DFT results

monoclinic Cu2SiS3 by r2SCAN+rVV10 with independent particles and HSE06's gap -> ε_∞ (IPA) 7.23, spread in the absorption edge across light polarizations 0.17 eV, maximum theoretical power conversion efficiency (PCE) of a solar absorber layer 500 nm thick 10.3 %, absorption coefficient at 589 nm 0.00 per μm